When the (100) surface plane of MoPtNi<sub>2</sub> (space group I-4m2, tetragonal) (7.3 Å thick film) is calculated with HSE06 (remark: doubtful: it includes the strain energy of another functional's geometry), the surface energy per unit area is 2.70 J/m2.